Calculated properties

EuZn2GaSi (space group I4mm) by PBEsol => bulk modulus 77 GPa
TiRuNiAl (space group P4mm) by MACE-MPA-0 (machine-learned potential) => bulk modulus 183 GPa
CuPd2Sn (space group P4/mmm) by PBEsol => bulk modulus 167 GPa
ordered Sn0.25Si0.75 (space group Fmm2) by PET-OMAD-S (machine-learned potential) => bulk modulus 66 GPa
TiIrRuAl6 (space group P4mm) by PET-OMat-S (machine-learned potential) => bulk modulus 104 GPa
ScPdSn (space group F-43m) by HSE06 => bulk modulus 102 GPa
Bi2AsS (space group R-3m) by PET-MAD-S 1.6 (machine-learned potential) (remark: doubtful: it relaxed to a cell whose proportions differ from the given one's by over 8%) => bulk modulus 64 GPa
delafossite AgAlO2 (space group R-3m), under 3 GPa by r2SCAN => bulk modulus 189 GPa